With PET-OMAD-S (machine-learned potential), we obtain for zirconium monosulfide (space group P4/nmm) a formation energy of -1.6 eV atom⁻¹. Calculations on K₄I₂BrCl (space group I4/mmm) with DFT-PBEsol yield a formation energy of -1.7 eV atom⁻¹.